First-principles data

## orthorhombic AlIn2Ga2N5 [Immm, No. 71]
r²SCAN results
remark: doubtful
me*: 0.26 m_0